Calculated properties

Calculations on Pb3Sn (space group Pmmn) with PBEsol yield a volume of 39.6 Å³/atom.
Calculations on Ni2CuPtFe (space group Pm) (Pm order with 47% unlike pairs) with r²SCAN yield a DOS within ~0.4 eV of EF of 0.850 states/eV per atom, a degree of spin polarisation around EF of -61.53 % and a maximum site-projected spin moment of 3.010 μ_B.
Calculations on Al3PtNi2 (space group P3m1) (-0.5% biaxial strain in the (10-10) plane) with HSE06 yield a computed band gap Eg of 0.00 eV.
Calculations on AgLaO2 (space group P63/mmc) (on the lattice of GdAgO2) with HSEsol yield a computed minimum direct band gap of 4.117 eV.